| Formula | Symmetry | Case | Method | Remark | Result |
|---|---|---|---|---|---|
| LuFrS2 | #194 | Gd substitutional on Lu (Gd_Lu), 1 in 8 | PBEsol+SOC | - | net spin moment of the cell 6.973 μB; largest spin moment on one atom 6.725 μB; largest orbital moment on one atom, in size 0.035 μB |
| ordered BaSe1.5S0.5 | #1 | N substitutional on S (N_S), 25% N | WC | - | net spin moment of the cell 1 μB; largest spin moment on one atom 0.457 μB |
| GaInO3 II | - | Hg substitutional on In (Hg_In), 1 in 8 | PBEsol | - | net spin moment of the cell 1 μB; largest spin moment on one atom 0.204 μB |
| orthorhombic MgGeN2 | Pna21 | Ga substituting for Ge, 1 in 8 | MVS | - | net spin moment of the cell 0.923 μB; largest spin moment on one atom 0.147 μB |
| cubic TiSrO3 | - | Re substitutional on Sr (Re_Sr), 1 in 8 | PBEsol | doubtful: the cell's symmetry or starting geometry may have kept it from a lower structure | net spin moment of the cell 5 μB; largest spin moment on one atom 3.900 μB |
| W3Se2Te4 | #156 | Ta substitutional on W (Ta_W) (site 2 of 3), 1 in 12 | LDA | doubtful | net spin moment of the cell 0.009 μB; largest spin moment on one atom 0.002 μB |
| Ag2MnSnS4 | I-4 | Bi substituting for Sn, 1 in 4 | optPBE-vdW | doubtful: the moment doesn't fit the electron count, so bands are partly filled on this k-mesh | net spin moment of the cell 0.561 μB; largest spin moment on one atom 4.126 μB |
| H2MnOCl2 | #62 | N substitutional on O (N_O), 1 in 8 | PBEsol | - | net spin moment of the cell 39 μB; largest spin moment on one atom 4.223 μB |
| Cs3Cl2Br | #164 | O substitutional on Cl (O_Cl), 1 in 8 | PBEsol | - | net spin moment of the cell 1 μB |
| NbAlBa2O6 | #123 | neutral vacant Ba site (Va_Ba), 30-atom cell | PBEsol | - | net spin moment of the cell 2 μB; largest spin moment on one atom 0.288 μB |
| hcp Ag | - | substitutional Fe (Fe_Ag), 1 in 36 | r2SCAN+rVV10 | doubtful | net spin moment of the cell 3.538 μB |
| Na2CrO4 | I-42m | neutral Cr vacancy, 28-atom cell | LDA | - | net spin moment of the cell 6 μB; largest spin moment on one atom 0.915 μB |
| wurtzite CdS | - | Ti substitutional on Cd (Ti_Cd), 25% Ti | PBEsol | - | net spin moment of the cell 1.959 μB; largest spin moment on one atom 1.376 μB |
| K2NiF4-type Ca2SiO4 | #139 | Sb substitutional on Si (Sb_Si), 1 in 5 | r2SCAN+D3(BJ) | - | net spin moment of the cell 1 μB; largest spin moment on one atom 0.224 μB |
| TaCl4 | #12 | neutral vacant Cl site (Va_Cl) (site 3 of 3), 40-atom cell | rVV10 | - | net spin moment of the cell 0.981 μB; largest spin moment on one atom 0.233 μB |
| Fe2ZrBa3O9 | #164 | Ca substitutional on Ba (Ca_Ba) (site 2 of 2), 1 in 9 | r2SCAN+rVV10 | - | net spin moment of the cell 24 μB |
| AlGaInN3 | #156 | neutral vacant Al site (Va_Al), 24-atom cell | r2SCAN | - | net spin moment of the cell 3 μB; largest spin moment on one atom 0.593 μB |
| BiCu2LaO2Se2 | #99 | As substitutional on Se (As_Se) (site 2 of 2), 1 in 8 | B1WC | doubtful | net spin moment of the cell 1 μB |
| TiO2-II | - | Cu substitutional on Ti (Cu_Ti), 1 in 8 | PBEsol+U | doubtful: the moment doesn't fit the electron count, so bands are partly filled on this k-mesh | net spin moment of the cell 1.239 μB; largest spin moment on one atom 0.875 μB |
| WO3 | #221 | Mn substitutional on W (Mn_W), 1 in 8 | PBEsol | doubtful: the moment doesn't fit the electron count, so bands are partly filled on this k-mesh | net spin moment of the cell 1.668 μB; largest spin moment on one atom 1.946 μB |
| CuBa2TeO6 | #139 | neutral O interstitial (O_i), 30-atom cell | HISS | - | net spin moment of the cell 3 μB; largest spin moment on one atom 0.836 μB |
| alpha-PbO | P4/nmm | Y substituting for Pb, 1 in 16 | LDA | doubtful: the moment doesn't fit the electron count, so bands are partly filled on this k-mesh | net spin moment of the cell 0.852 μB; largest spin moment on one atom 0.075 μB |
| WMnGa2O8 | #65 | Hg substitutional on Ga (Hg_Ga), 1 in 8 | PBEsol | doubtful | net spin moment of the cell 11 μB |
| BPSe4 | #82 | neutral Se antisite on the B site (Se_B), 30-atom cell | WC | doubtful | net spin moment of the cell 0.334 μB; largest spin moment on one atom 0.056 μB |
| cubic MgO2 | - | Li substitutional on Mg (Li_Mg), 1 in 16 | TASK | - | net spin moment of the cell 0.999 μB; largest spin moment on one atom 0.077 μB |
| AlBrI2 | #8 | neutral vacant Al site (Va_Al), 36-atom cell | DD-r2SCANH | doubtful | net spin moment of the cell 1 μB |
| ZnNaAsO4 | #82 | Sb substitutional on Zn (Sb_Zn), 1 in 5 | PBEsol | - | net spin moment of the cell 1 μB; largest spin moment on one atom 0.205 μB |
| theta-Al2O3 | C2/m | Ge substituting for Al (4-fold site), 1 in 24 | r2SCAN | - | net spin moment of the cell 1 μB; largest spin moment on one atom 0.170 μB |
| Pb2ScTaO6 | Pmm2 | Cl substituting for O (site 3 of 5), 16.7% Cl | r2SCAN | - | net spin moment of the cell 0.906 μB; largest spin moment on one atom 0.163 μB |
| BiSrAsO5 | #2 | Cl substitutional on O (Cl_O) (site 5 of 5), 1 in 30 | r2SCAN | - | net spin moment of the cell 1 μB; largest spin moment on one atom 0.166 μB |
| As2Se3 | #12 | vanadium substitutional on As (3-fold site), 1 in 12 | SOGGA | - | net spin moment of the cell 2 μB; largest spin moment on one atom 1.860 μB |
| 3R-GaSe | - | Li substitutional on Se (Li_Se) (site 2 of 2), 1 in 14 | r2SCAN+D3(BJ) | - | net spin moment of the cell 1 μB; largest spin moment on one atom 0.087 μB |